We ran r2SCAN-D4//ωB97X-D3(BJ) on the gas-phase dissociation Ti(NMe2)2 → Ti(NMe2) + NMe2 (remark: not checked against measurements; a ground state's spin is unsure) and found that its bond cleavage energy at 0 K is 3.48 eV.
We ran B2GP-PLYP-D3(BJ)//ωB97X-D3(BJ) on the RuI + I channel of gas-phase RuI2 dissociation (remark: not checked against measurements; includes a large, rough spin-orbit shift) and found that its bond cleavage energy at 0 K is 2.72 eV.
We ran B2GP-PLYP-D3(BJ)//ωB97X-D3(BJ) on the gas-phase dissociation AlH(nBu) → AlH + nBu (remark: not checked against measurements) and found that its bond cleavage energy at 0 K is 1.77 eV.
When the gas-phase dissociation ScCl2(OEt) → ScCl(OEt) + Cl is calculated with B2GP-PLYP-D3(BJ)//ωB97X-D3(BJ) (remark: not checked against measurements), the bond cleavage energy at 0 K is 5.27 eV.
We ran B2GP-PLYP-D3(BJ)//ωB97X-D3(BJ) on the gas-phase dissociation InMe(NHtBu) → InMe + NHtBu (remark: not checked against measurements) and found that its bond cleavage energy at 0 K is 1.39 eV.
We ran r2SCAN-D4//ωB97X-D3(BJ) on the gas-phase dissociation Al(NEt2)3 → Al(NEt2)2 + NEt2 (remark: not checked against measurements) and found that its bond cleavage energy at 0 K is 3.61 eV.
We ran B2GP-PLYP-D3(BJ)//ωB97X-D3(BJ) on the gas-phase dissociation RuCpMe(CO)2 → RuCpMe(CO) + CO (remark: not checked against measurements) and found that its bond cleavage energy at 0 K is 2.33 eV.
We ran PBE0-D3(BJ)//ωB97X-D3(BJ) on the CF3CH2CF2 + F channel of gas-phase CF3CH2CF3 dissociation (parent molecule: 1,1,1,3,3,3-hexafluoropropane) (remark: not checked against measurements) and found that its bond cleavage energy at 0 K is 5.19 eV.
We ran B2GP-PLYP-D3(BJ)//ωB97X-D3(BJ) on the gas-phase dissociation SbHMe → SbH + CH3 (remark: not checked against measurements) and found that its bond cleavage energy at 0 K is 2.15 eV.
We ran r2SCAN-D4//ωB97X-D3(BJ) on the gas-phase dissociation GaCpMe2 → GaCpMe + CH3 (remark: not checked against measurements) and found that its bond cleavage energy at 0 K is 2.89 eV.
When the NiCl(PH3) + Cl channel of gas-phase NiCl2(PH3) dissociation is calculated with r2SCAN-D4//ωB97X-D3(BJ) (remark: not checked against measurements; the double hybrid and the other functionals disagree), the bond cleavage energy at 0 K is 3.15 eV.
When the gas-phase dissociation IrOCl3 → IrCl3 + O is calculated with B2GP-PLYP-D3(BJ)//ωB97X-D3(BJ) (remark: not checked against measurements), the bond cleavage energy at 0 K is 4.25 eV.